gaseous B(SiH3) (name: (silyl)boron) was studied in B2GP-PLYP-D3(BJ)//ωB97X-D3(BJ) (remark: not checked against measurements; a structure keeps a stray imaginary mode), where its vertical ionization energy equals 8.27 eV, its ionization energy (adiabatic) equals 8.07 eV, its VEA equals 0.76 eV and its AEA equals 0.92 eV.